DFT results

formula  symmetry  case  method  result
zinc-blende CdS  F-43m  +4.5% shear strain between [001] and [110]  Stillinger-Weber (force field)  E_strained − E_unstrained 7.305 meV/atom; stress in shear 2.092 GPa
CoAl4O7  C2/c  -  PBE+U  lattice parameter along the a axis 12.46 angstrom; unit-cell parameter b 8.754 angstrom; length of lattice vector c 5.343 angstrom; β (conventional cell) 106.1 deg